Simulation summary

* hexagonal close-packed ruthenium, with +1.6% equibiaxial strain applied parallel to (0001): r2SCAN electronic density of states near the Fermi level (within about 0.4 eV) 0.812 states/eV per atom
* monoclinic KMnF$_4$ (potassium tetrafluoromanganate(III)) in P2$_1$/c, monoclinic: r2SCAN magnetic moment 0.67 μB per atom